Computed values

| Compound | Symmetry | System | Theory | Result |
|---|---|---|---|---|
| rhombohedral Sr$_3$NiPtO$_6$ (strontium nickel platinum oxide) | R$\bar{3}$c | (11$\bar{2}$0) slab, terminated by 2 Sr, with 2 O beneath, from the bulk band edges | r²SCAN+U | ionization potential 3.09 eV |
| Ho2Au2Sn | P42/mnm | (101) surface, ending in Au over Ho | r2SCAN | tensile surface stress averaged over directions 0.8 N/m |